Formula & Functional & Remark & Reaction energy relative to isolated adsorbed species, without coadsorbate interactions [eV] \\
\hline
conversion of adsorbed CHC and adsorbed oxygen into adsorbed C2 and adsorbed OH on Ru(10-11) & RPBE//rev-vdW-DF2 & not checked against measurements & 1.09 \\
decomposition of adsorbed Mo(C6H6)2 to adsorbed Mo(C6H6) and adsorbed C6H6 on the Mo(110) surface & optB88-vdW//rev-vdW-DF2 & this method puts whole depositions too far uphill & -3.30 \\